crystal & space group & system & theory & remark & CBM effective mass [m_e] \\
\hline
CaPbSn2O6 & I-42m & - & DFT-PBE & - & 0.39 \\
ordered Mg0.75Zn0.25O & No. 221 & -4.5% axial strain in the [111] direction & DFT-PBE & - & 0.28 \\
cubic CaTiO3 & Pm-3m & - & DFT-r2SCAN & - & 0.58 \\
zinc-blende AlP & No. 216 & +3.6% axial strain in the [110] direction & DFT-PBE & doubtful: the result may have an error that comes from the set-up or the analysis & 0.36 \\
PbZnS2 & No. 8 & - & DFT-PBEsol & doubtful & 0.20 \\
Mg4TiSiO8 & No. 216 & - & SCAN & doubtful & 3.88 \\
PbCdS2 & R3m & at 4 GPa & PW91 & - & 0.65 \\
cubic GeTe & - & - & DFT-PBE & - & 0.05 \\
LiNbO3-type MgSiO3 & - & - & DFT-PBEsol & - & 0.42 \\
scheelite SrWO4 & No. 88 & pressure: 7.5 GPa & rev-vdW-DF2 & doubtful & 3.24 \\
Ba4Zn2AsPBi2 & No. 8 & - & PBE+D3(BJ) & - & 0.47 \\
CSi2O6 & No. 21 & - & DFT-PBE & - & 0.54 \\
NaCl-type CsF & - & pressure: 2 GPa & WC & - & 0.39 \\
WMoS2Se2 & No. 156 & biaxially strained by +1.5% in the (0001) plane & optB86b-vdW & doubtful & 0.61 \\
ZrPtS4 & P2/c & at 4 GPa & r2SCAN+D3(BJ)-ATM & - & 0.90 \\
PbAl2TiO6 & No. 123 & with the lattice vectors of PbAl2HfO6 & SCAN & doubtful & 1.21 \\